Simulation summary

Compound & Symmetry & Theory & e-ph resistivity at 300 K (I ∥ ab) [μΩ cm] & ρc (phonon-limited, 300 K) [μΩ cm] & Dimensionless electron–phonon coupling λel-ph & Electronic MFP λe (T = 300 K) [nm] \\
\hline
In2Pd2Sc & P-3m1 & DFT-r2SCAN & 13.71 & 6.257 & 0.194 & 17.73 \\
Mo5Nb2Ti & I4/mmm & DFT-r2SCAN & 6.450 & 6.498 & 0.347 & 11.21 \\